Calculated properties

Mo(110) (clean surface), Mo atom (bonded to 4 N, and to 2 Mo of the surface) of intact adsorbed Mo(NtBu)2(NMe2)2, coverage 0.65 per nm² / PBEsol ΔSCF on r2SCAN+rVV10 geometries (remark: its lab check passed, but had no case like this; at best metastable, as a reacted form is lower; less sure for a transition metal in a compound) / Mo 3d5/2 binding energy (referenced to the Fermi level, calibrated to one measured line): 228.17 eV / Mo 3d5/2 binding energy shift relative to the substrate peak: 0.27 eV
clean h-La2O3(0001) surface, Mo atom (bonded to 6 C) of intact adsorbed Mo(CO)6, coverage 0.83 per nm² / HSE06 ΔSCF on r2SCAN+rVV10 geometries (remark: its lab check passed, but had no case like this; its calibration, in a metal, may not carry over; a bond of the surface opens; a little less sure, as it converged slowly; less sure for a transition metal in a compound) / BE(Mo 3d5/2) relative to E_vac of the surface prior to adsorption (single-line experimental calibration): 232.77 eV